Computed values

Formula & Method & Remark & E_act vs. separately adsorbed reactants [eV] \\
\hline
reaction RuCp2* + H* → Ru(Cp)* + CpH* on Ru(10-11) & rev-vdW-DF2 & this method missed its lab check; the path may rise further; a lower path, on which other bonds change too, may exist; only an estimate, as no saddle converged & 1.57 \\